DFT results

We ran ωB97M-V//ωB97X-D3(BJ) on the gas-phase fragmentation [MnI(CO)5]⁺ → [MnI(CO)4]⁺ + CO (remark: not checked against measurements; far from the other functionals; the double hybrid and the other functionals disagree; a ground state's spin is unsure) and found that its D(0 K) is 0.45 eV.
We ran ωB97M-V//ωB97X-D3(BJ) on the reaction MoO(OH)⁺(g) → MoO(g) + OH⁺(g) (remark: not checked against measurements) and found that its D(0 K) is 10.07 eV.